{"compound": "SiC(100) (F-43m)/AuI(001)", "method": "r²SCAN+rVV10 with HSE06 band edges", "valence offset (film less substrate) [eV]": -1.42, "conduction offset (film less substrate) [eV]": -1.30}
{"compound": "AgGaTe₂(110)/CdSnAs₂(110)", "method": "r²SCAN+rVV10 with HSE06 band edges", "remark": "not checked against measurements", "valence offset (film less substrate) [eV]": -0.03, "conduction offset (film less substrate) [eV]": 0.84}
{"compound": "Mg₃NF₃(100)/MoO₃(100)", "method": "r²SCAN+rVV10 with HSE06 band edges", "valence offset (film less substrate) [eV]": 1.96, "conduction offset (film less substrate) [eV]": 4.24}
{"compound": "Pm-3m CsBr(110) on P63cm GdInO3(10-10)", "method": "r²SCAN+rVV10 with HSE06 band edges", "remark": "4f levels left out", "valence offset (film less substrate) [eV]": -0.04, "conduction offset (film less substrate) [eV]": 1.98}
{"compound": "InGaAs₂(100) [zincblende (110)]/CdSnP₂(110)", "method": "r²SCAN+rVV10 with dielectric-dependent hybrid r²SCAN band edges", "remark": "not checked against measurements", "valence offset (film less substrate) [eV]": 0.43, "conduction offset (film less substrate) [eV]": -0.27}
{"compound": "AgI(100)/HgCdTe₂(001) [zincblende (100)]", "method": "r²SCAN+rVV10", "remark": "not checked against measurements", "valence offset (film less substrate) [eV]": -0.07, "conduction offset (film less substrate) [eV]": 1.43}
{"compound": "SiO₂(100) (P4₁2₁2)/InAs(110)", "method": "r²SCAN+rVV10 with HSE06 band edges", "valence offset (film less substrate) [eV]": -3.40, "conduction offset (film less substrate) [eV]": 3.86}
{"compound": "AgInS₂(101)/InGaO₃(0001)", "method": "r²SCAN+rVV10 with HSE06 band edges", "valence offset (film less substrate) [eV]": 2.34, "conduction offset (film less substrate) [eV]": 0.50}
{"compound": "CuCl(100)/GaP(100), fit 2", "method": "r²SCAN+rVV10 with dielectric-dependent hybrid r²SCAN band edges", "remark": "this method missed its lab check", "valence offset (film less substrate) [eV]": -0.16, "conduction offset (film less substrate) [eV]": 0.58}
{"compound": "Sm₂O₂Te(101)/TiO₂(110) (P4₂/mnm)", "method": "r²SCAN+rVV10 with HSE06 band edges", "remark": "4f levels left out", "valence offset (film less substrate) [eV]": 2.79, "conduction offset (film less substrate) [eV]": 1.44}
{"compound": "LaOCl(001)/Ge₂As₂Te₅(0001)", "method": "r²SCAN+rVV10 with HSE06 band edges", "valence offset (film less substrate) [eV]": -3.21, "conduction offset (film less substrate) [eV]": 1.94}
{"compound": "Pnma CaSnO3(001) on Pm-3m BaSnO3(110)", "method": "r²SCAN+rVV10 with dielectric-dependent hybrid r²SCAN band edges", "remark": "this method missed its lab check", "valence offset (film less substrate) [eV]": -0.19, "conduction offset (film less substrate) [eV]": 1.59}
{"compound": "I-42m Cu2CdGeTe4(001) on P4/nmm CaHCl(001)", "method": "r²SCAN+rVV10 with HSE06 band edges", "valence offset (film less substrate) [eV]": 2.71, "conduction offset (film less substrate) [eV]": -1.69}
{"compound": "hexagonal BN(0001)/NbRuSb(110)", "method": "r²SCAN+rVV10 with HSE06 band edges", "valence offset (film less substrate) [eV]": -2.56, "conduction offset (film less substrate) [eV]": 1.97}
{"compound": "P-4m2 InGaSb2(100) [zincblende (110)] on F-43m CdSe(110)", "method": "r²SCAN+rVV10", "remark": "not checked against measurements", "valence offset (film less substrate) [eV]": 1.37, "conduction offset (film less substrate) [eV]": 0.31}
{"compound": "CaMgC₂O₆(21-34)/tetragonal GeO₂(110)", "method": "r²SCAN+rVV10 with HSE06 band edges", "valence offset (film less substrate) [eV]": -0.40, "conduction offset (film less substrate) [eV]": 3.05}